We ran rev-vdW-DF2 on Ba2Ca3Ag2 (C2/m) (remark: doubtful: it relaxed to a cell whose proportions differ from the given one's by over 8%) and found that its ΘD (elastic) is 147.8 K.

We ran r2SCAN+D3(BJ) on a neutral S vacancy (next to 2 Mo and 1 Ti) in Ti2WMoS8 (Pmm2) (24-atom cell) and found that its electronic density of states near the Fermi level (within about 0.4 eV) is 0.414 states/eV per atom.